DFT results

Task: estimate the MS1 result for Pb substituting for Sn in Cu2CdSnS2Se2 (C2) (1 in 4) (remark: doubtful: it includes the strain energy of another functional's geometry).
Answer: substitution energy 0.7 eV

Task: estimate the PET-OMat-S (machine-learned potential) result for gold replacing vanadium (Au<sub>V</sub>) (12-fold site) in Se<sub>4</sub>V<sub>5</sub> (I4/m) (1 in 15).
Answer: substitution energy 1.8 eV